Rh2Cd3AuZn6 [I4mm]
functional: r²SCAN+SOC
remark: doubtful: the cell and its end members may not have kept one structure
formation energy referenced to the P4/mmm phases of RhAu₂Zn₃ and RhCd₂Zn₃: -12.09 meV/atom